We ran PBEsol on HSE06 geometries on Mn on Zn's site in wurtzite ZnO [P63mc] (charge +1, spin 2, about Cs symmetry, nucleus: Zn with 4 O at 1.95 to 2.00 Å, 3.28 Å from the atom with the most spin) (remark: the isotropic part lacks core polarization) and found that its isotropic part of the zinc-67 hyperfine coupling is 2.35 MHz and its ⁶⁷Zn dipolar hyperfine coupling T (A∥ = a_iso + 2T) is 0.23 MHz.

When P on O's site in InGaZnO4 [P2/m] (Ga and Zn ordered in rows, charge 0, spin 1/2, on the O site with 2 Ga and 2 Zn at a mean 2.03 Å, about Cs symmetry, nucleus: Zn with 4 O at 1.92 to 2.04 Å and 1 P at 2.42 Å, 2.42 Å from the atom with the most spin) is calculated with r²SCAN on HSE06 geometries (remark: this charge is never the stable one; the isotropic part lacks core polarization), the isotropic part of the zinc-67 hyperfine coupling is 16.8 MHz and the ⁶⁷Zn dipolar hyperfine coupling T (A∥ = a_iso + 2T) is 8.08 MHz.